Calculations on Sr4Mg3Zn2 (C2/m) with r²SCAN yield an elastic constant (C44) of 16.2 GPa, an elastic constant (C55) of 10.1 GPa, an elastic constant (C66) of 20.8 GPa, an elastic constant (C15) of -1.4 GPa, an elastic constant (C25) of -1.5 GPa and an elastic constant (C35) of 4.0 GPa.
Calculations on CaAuIn2 (Cmcm, orthorhombic) with r²SCAN yield an elastic constant (C44) of 41.4 GPa, an elastic constant (C55) of 52.3 GPa and an elastic constant (C66) of 26.0 GPa.